Simulation summary

| Compound | Symmetry | System | Theory | Remark | Result |
|---|---|---|---|---|---|
| CaMo6S8 | R-3, #148 | under uniaxial strain of +0.8% in the [0001] direction | revTPSS | doubtful | density of electronic states g(E) within roughly 0.4 eV on either side of the Fermi level 0.448 states/eV per atom |
| Nb3TaSe8 | P2/m, #10 | under uniaxial strain of -0.75% in the [100] direction | GGA-PBEsol | - | density of electronic states g(E) within roughly 0.4 eV on either side of the Fermi level 0.646 states/eV per atom |
| FeCdO2 | Pmmm, #47 | - | rSCAN | doubtful: the cells may be in different spin or electronic states, so their differences needn't come from the stated change | density of electronic states g(E) within roughly 0.4 eV on either side of the Fermi level 0.206 states/eV per atom; maximum site-projected spin moment 3.553 μ_B |
| Hg4Zn4CuCo | Cmm2, #35 | under uniaxial strain of -1.2% in the [100] direction | GGA-PBE | - | density of electronic states g(E) within roughly 0.4 eV on either side of the Fermi level 0.305 states/eV per atom; elastic strain energy 0.597 meV atom⁻¹; σ (uniaxial, tension positive) -0.771 GPa |
| Al12CuAgIr2 | P3m1, #156 | - | vdW-DF-C09 | - | density of electronic states g(E) within roughly 0.4 eV on either side of the Fermi level 0.310 states/eV per atom |
| Pd4WNb3Si4 | Pm, #6 | - | GGA-PBE | - | density of electronic states g(E) within roughly 0.4 eV on either side of the Fermi level 0.530 states/eV per atom |
| Mo6LuS8 | R-3, #148 | ε_biax = +2.4% in the (0001) plane, all other strains zero | GGA-PBEsol | doubtful | density of electronic states g(E) within roughly 0.4 eV on either side of the Fermi level 0.282 states/eV per atom |
| klockmannite copper(II) selenide | P63/mmc, #194 | -1.5% biaxial strain parallel to (0001) | GGA-PBE | - | density of electronic states g(E) within roughly 0.4 eV on either side of the Fermi level 0.331 states/eV per atom; elastic strain energy 5.626 meV atom⁻¹; mean in-plane stress (negative in compression) -2.901 GPa |
| Mn3RuS8 | R-3, #148 | - | r²SCAN | - | density of electronic states g(E) within roughly 0.4 eV on either side of the Fermi level 0.147 states/eV per atom; near-EF spin polarization -86.53 %; maximum site-projected spin moment 1.214 μ_B |
| CrNbTe2O10 | P4 | - | GGA-PBE | - | density of electronic states g(E) within roughly 0.4 eV on either side of the Fermi level 0.182 states/eV per atom |
| Co3Pt2PdO6 | C2/m, #12 | -1.2% biaxial strain parallel to (001) | GGA-PBEsol | - | density of electronic states g(E) within roughly 0.4 eV on either side of the Fermi level 0.271 states/eV per atom; elastic strain energy 4.357 meV atom⁻¹; mean in-plane stress (negative in compression) -5.488 GPa |
| As2YB3N6 | P3m1, #156 | - | PBE+D3(BJ) | - | density of electronic states g(E) within roughly 0.4 eV on either side of the Fermi level 0.240 states/eV per atom |
| Al8CoLu2 | P4/mmm, #123 | - | r²SCAN | - | density of electronic states g(E) within roughly 0.4 eV on either side of the Fermi level 0.295 states/eV per atom |
| cubic perovskite strontium chromite | - | - | WC | doubtful | density of electronic states g(E) within roughly 0.4 eV on either side of the Fermi level 0.522 states/eV per atom |
| VW3S7Se | P3m1, #156 | +1% biaxial strain parallel to (0001) | PBE+D3(BJ) | - | density of electronic states g(E) within roughly 0.4 eV on either side of the Fermi level 0.175 states/eV per atom; near-EF spin polarization -24.49 %; maximum site-projected spin moment 0.686 μ_B; elastic strain energy 2.834 meV atom⁻¹; mean in-plane stress (negative in compression) 2.688 GPa |
| TaNb2VO8 | P2/m, #10 | - | GGA-PBE | - | density of electronic states g(E) within roughly 0.4 eV on either side of the Fermi level 0.461 states/eV per atom; near-EF spin polarization 33.98 %; maximum site-projected spin moment 1.570 μ_B |
| In8CuAg3 | C222, #21 | - | GGA-PBE | - | density of electronic states g(E) within roughly 0.4 eV on either side of the Fermi level 0.402 states/eV per atom |
| Mo3WHf2N6 | P3m1, #156 | under uniaxial strain of +1.6% in the [0001] direction | LDA | - | density of electronic states g(E) within roughly 0.4 eV on either side of the Fermi level 0.401 states/eV per atom |
| trinickel boride | Pnma, #62 | under 3 GPa pressure | optB88-vdW | - | density of electronic states g(E) within roughly 0.4 eV on either side of the Fermi level 0.901 states/eV per atom |
| RbC8 | Fddd | +1.2% uniaxial strain along [010] | revPBE+D3(BJ) | doubtful | density of electronic states g(E) within roughly 0.4 eV on either side of the Fermi level 0.185 states/eV per atom |
| HfTi3Si8 | C222 | - | LDA | - | density of electronic states g(E) within roughly 0.4 eV on either side of the Fermi level 0.341 states/eV per atom |
| ZrNb5N6 | R32 | at 3 GPa | r²SCAN | - | density of electronic states g(E) within roughly 0.4 eV on either side of the Fermi level 0.277 states/eV per atom |
| WNb2TaC2 | P3m1, #156 | P3m1 configuration, 30% heteroatomic pairs | optB86b-vdW | - | density of electronic states g(E) within roughly 0.4 eV on either side of the Fermi level 0.395 states/eV per atom |
| CrTi6C4Al | P-6m2, #187 | +1% biaxial strain parallel to (0001) | GGA-PBE | - | density of electronic states g(E) within roughly 0.4 eV on either side of the Fermi level 0.443 states/eV per atom; near-EF spin polarization 5.52 %; maximum site-projected spin moment 2.598 μ_B; elastic strain energy 2.793 meV atom⁻¹; mean in-plane stress (negative in compression) 3.707 GPa |
| InAu5 | Pmm2, #25 | - | GGA-PBE | - | density of electronic states g(E) within roughly 0.4 eV on either side of the Fermi level 0.305 states/eV per atom |
| WCu5 | P6322 | at 9 GPa | GGA-PBE | - | density of electronic states g(E) within roughly 0.4 eV on either side of the Fermi level 0.652 states/eV per atom |
| hafnium monosilicide | Cmcm, #63 | - | r2SCAN+rVV10 | - | density of electronic states g(E) within roughly 0.4 eV on either side of the Fermi level 0.306 states/eV per atom |
| Al3Ga3N5As | Cm, #8 | +1% biaxial strain parallel to (010) | LAK | - | density of electronic states g(E) within roughly 0.4 eV on either side of the Fermi level 0.043 states/eV per atom |
| Li6SiWS8 | P-42m, #111 | - | GGA-PBEsol | - | density of electronic states g(E) within roughly 0.4 eV on either side of the Fermi level 0.427 states/eV per atom |
| TiPt3SSe7 | Pm | at 1 GPa | r²SCAN | - | density of electronic states g(E) within roughly 0.4 eV on either side of the Fermi level 0.186 states/eV per atom |
| TiMoN2 | P-6 | +2% uniaxial strain along [11-20] | MS2 | doubtful | density of electronic states g(E) within roughly 0.4 eV on either side of the Fermi level 0.210 states/eV per atom |
| vanadium dioxide | I4/m, #87 | - | LDA | doubtful: the average over energy may be far from the value at the Fermi level itself, and can even change the other way | density of electronic states g(E) within roughly 0.4 eV on either side of the Fermi level 0.505 states/eV per atom; near-EF spin polarization 85.20 % |